- ZnIn$_{2}$SnO$_{6}$ in R3, #146: r2SCANh ΔE$_{f}$ -1.8 eV per atom